Calculated properties

Cd2PbZnSe4 (I-42m); DFT-r2SCAN; reciprocal of the direction-averaged inverse hole effective mass 0.621 m_e; maximum zone-centre vibrational frequency of the computational cell 196.5 cm^-1
MgAuAl4 (C2/m); DFT-PBEsol; Debye temperature Θ_D from the average sound velocity 249.0 K
Ba₂PdGe (R3m, rhombohedral); optB86b-vdW; DOS within ~0.2 eV of E_F 0.639 states/eV per atom; Fermi velocity averaged over the Fermi surface 3.164 10⁵ m/s
RhSn₂ (I4/mcm, tetragonal), (110) in-plane biaxial strain of +2%; DFT-PBEsol (remark: without LO-TO splitting); maximum zone-center phonon frequency (no LO-TO splitting) 215 cm^-1